| Crystal | Case | Method | Remark | ¹¹⁵In quadrupolar coupling constant C_Q [MHz] | Quadrupolar asymmetry |
|---|---|---|---|---|---|
| InGaZnO4 in the amorphous phase | In atom (bonded to 6 O; 2.56 Å from the defect) at interstitial H (charge +1; as a hydroxyl; nearest metals Zn at 2.3 Å, Zn at 2.5 Å, In at 2.5 Å, In at 2.6 Å and In at 2.8 Å) | r2SCAN | such values missed their lab check, which had only other elements; a learned potential made the glass | 287 | 0.26 |